Simulation summary

Compound, Space group, System, Theory, Result, observed
TmRu3B2, P6/mmm, -, r²SCAN, Tm 5d orbital occupancy per atom 1.9; occupied Tm 5d band centre relative to EF -2.41 eV; Ru 4d orbital occupancy per atom 7.2; occupied Ru 4d band centre relative to EF -2.69 eV; B 2p orbital occupancy per atom 2.4; occupied B 2p band centre relative to EF -3.95 eV, -
Ca3AlP3, P-1, -, r²SCAN+rVV10, Al 3p orbital occupancy per atom 1.9; P 3p orbital occupancy per atom 4.7; occupied P 3p band centre relative to the VBM -1.47 eV, -
BaSr2Si3O9, P-1, -, r²SCAN, energy above hull (E_hull) 2 meV/atom; E_coh per atom 6.27 eV/atom; density ρ 4.13 g cm⁻³, -
ScZrZnAl, P4mm, -, r²SCAN, plasma energy ħω_p 2.19 eV; root mean square (RMS) electron velocity on the Fermi surface 3.43 ×10⁵ m/s; ρλ 38.7 ×10⁻¹⁶ Ω m²; lowest plasma frequency ωp 1.75 eV; largest principal plasma frequency 2.38 eV; figure of merit ρλ along the optimal transport axis 33.6 ×10⁻¹⁶ Ω m², -
NaAg2AcF8, I422, -, r²SCAN, separation of the two highest valence bands in the VBM spin channel 0.00 eV, -
TlLa(SeO3)2, C2/c, -, r²SCAN, me* (DOS) 2.3 m0; CB effective density of states at 300 K 8.5e+19 cm⁻³; energy offset of the second conduction band from the first 0.24 eV; effective mass (holes) 3.8 m0; effective hole mass for density of states calculations 9.4 m0; NV (300 K) 7.2e+20 cm⁻³, -
NaGeNbO5, C2/c, -, r²SCAN, me* (DOS) 1.0 m0; CB effective density of states at 300 K 2.6e+19 cm⁻³; energy offset of the second conduction band from the first 0.34 eV; effective mass (holes) 5.6 m0; effective hole mass for density of states calculations 9.3 m0; NV (300 K) 7.1e+20 cm⁻³, -
Ta2PtTe6, C2/m, -, r²SCAN+rVV10, real dielectric function ε1(633 nm) 5.0; imaginary relative permittivity (2nk) at 633 nm 10, -
K2CuF4, Cmce, -, r²SCAN, G 20.1 GPa; E 52.1 GPa; Poisson's ratio 0.30; density ρ 3.35 g cm⁻³; bulk modulus −V(∂P/∂V) 42.1 GPa; elastic anisotropy index Aᵁ 0.46, "K2CuF4 (tetragonal): shear modulus 20.28 GPa (298 K, Hill average of single-crystal constants, Brillouin scattering), Poisson's ratio 0.272 (298 K, Hill average of measured single-crystal constants, Brillouin scattering), density 3.31 g/cm³ (298 K, X-ray density), bulk modulus 37.63 GPa (298 K, adiabatic, Hill average of single-crystal constants, Brillouin scattering)"
V2Pd8Sb, C2/m, -, r²SCAN, plasma energy ħω_p 2.10 eV; root mean square (RMS) electron velocity on the Fermi surface 2.04 ×10⁵ m/s; ρλ 24.9 ×10⁻¹⁶ Ω m²; lowest plasma frequency ωp 1.98 eV; largest principal plasma frequency 2.22 eV; figure of merit ρλ along the optimal transport axis 22.7 ×10⁻¹⁶ Ω m², -
Sr2MgNi4Sn3, P-4m2, -, r²SCAN, CIELAB lightness L* 78; CIE 1976 a* coordinate 2; b* 8; CIELAB chroma C* 9, -
RbNaTl2I4, P2/m, -, r²SCAN+rVV10, V/N 41.7 Å³/atom, -
Ba2InTeS5, Cmc21, -, r²SCAN+rVV10, Ba 5p orbital occupancy per atom 6.0; occupied Ba 5p band centre relative to EF -13.12 eV; In 5s orbital occupancy per atom 1.0; occupied In 5s band centre relative to EF -7.13 eV; In 5p orbital occupancy per atom 1.6; Te 5s orbital occupancy per atom 1.9, -
KGaP2S7, C2, -, r²SCAN, me* (DOS) 3.0 m0; CB effective density of states at 300 K 1.3e+20 cm⁻³; energy offset of the second conduction band from the first 0.66 eV; effective mass (holes) 2.1 m0; effective hole mass for density of states calculations 3.5 m0; NV (300 K) 1.6e+20 cm⁻³, -
Y2NbIr4Ga3, P-4m2, -, r²SCAN, CIELAB lightness L* 75; CIE 1976 a* coordinate 0.00; b* -1; CIELAB chroma C* 1, -
La4Co3Ga16, P4/mmm, -, r²SCAN, absorptive part ε2 of the interband dielectric function averaged from 800 to 2500 nm 39, -
Ca2MgSb2, Cmc21, -, r²SCAN+rVV10, incompressibility 36 GPa, -
Li2Nd2Ge3, Cmcm, -, r²SCAN, reflectivity at 450 nm 46 %; reflectivity at 550 nm 49 %; reflectivity at 633 nm 47 %; reflectivity at 650 nm 47 %, -
PuNbO6, R-3, -, r²SCAN+U, O 2p orbital occupancy per atom 4.5; occupied O 2p band centre relative to the VBM -2.16 eV, -
Cu2BrCl, I-42d, -, HSE, calculated band gap 2.31 eV, -
Ni3Zn2Ga, P-3m1, -, r²SCAN, volume-normalised absorption cross-section of a small spherical particle in water over 400–700 nm 28 μm²/μm³; volume-normalised absorption cross-section of a small spherical particle in water over 700–1350 nm 6.7 μm²/μm³, -
Ag4SeS, I41md, -, r²SCAN+rVV10, energy above hull (E_hull) 125 meV/atom; E_coh per atom 3.07 eV/atom; density ρ 6.53 g cm⁻³, "Ag4SeS (aguilarite, P21/c): density 7.59 g/cm³"
Y3Sb2S, P-3m1, -, r²SCAN+rVV10, V/N 26.5 Å³/atom, -
GeAt2, R-3m, -, r²SCAN+rVV10, splitting of the top two valence bands 0.71 eV, -
Cs2RbUCl6, Pmmn, -, HSE, calculated band gap 2.61 eV, -
DyPdGa2, Cmcm, -, r²SCAN, G 55.2 GPa; E 142 GPa; Poisson's ratio 0.28; density ρ 9.32 g cm⁻³; bulk modulus −V(∂P/∂V) 108 GPa; elastic anisotropy index Aᵁ 0.45, -
RuMo2Se4, P-1, -, r²SCAN, average net Bader charge per Ru atom 0.20 e; average net Bader charge per Mo atom 1.01 e; average net Bader charge per Se atom -0.56 e, -
Cu3Co3Te8, R-3m, -, HSE, calculated band gap 0.00 eV, -
RbV2SbO8, Pnma, -, r²SCAN, conduction-band effective mass 3.50 m0, -
Ba2Ga2Al, C2/m, -, r²SCAN, NN Ga–Ga separation 2.53 Å; shortest Ga–Al bond length 2.63 Å; shortest Ba–Ga bond length 3.33 Å, -
CrMn4Ga, C2/m, -, r²SCAN, formation energy per atom -0.08 eV/atom, -
Y4Ru2CuZn, R-3m, 99Ru Mössbauer spectrum, r²SCAN, Ru IS vs. Ru metal 0.08 mm/s; e²qQ for Ru -0.01 mm/s; ruthenium electric field gradient (Vzz) -0.115 ×10²¹ V/m²; asymmetry parameter of the electric field gradient at Ru 0.00, -